- amorphous InGaZnO4 of low density (5.53 g/cm³), O atom (bonded to 3 In; 2.82 Å from the defect) at interstitial H (charge +1; as a hydroxyl; nearest metals Zn at 2.3 Å, Zn at 2.4 Å, In at 2.5 Å, Ga at 2.7 Å and Ga at 3.4 Å): DFT (r2SCAN) (remark: such values missed their lab check; a learned potential made the glass) ¹⁷O QCC (C_Q) 5.60 MHz, quadrupolar asymmetry parameter ηQ 0.28